[r²SCAN+rVV10] a shorted capacitor of polar (Pca21) HfO2 (001) between RhAl(110) electrodes, 8 cation planes thick, CsCl-type RhAl strained to fit the film, abrupt single-domain model, polarization counted from cubic fluorite, at the interface that the polarization points toward (remark: not checked against measurements): areal density of contacts from the film's Hf to the electrode's Rh = 14.0 per nm², shortest length of contacts from the film's Hf to the electrode's Rh = 2.75 Å, mean length of contacts from the film's Hf to the electrode's Rh = 3.14 Å, areal density of contacts from the film's Hf to the electrode's Al = 14.0 per nm², shortest length of contacts from the film's Hf to the electrode's Al = 2.92 Å, mean length of contacts from the film's Hf to the electrode's Al = 3.14 Å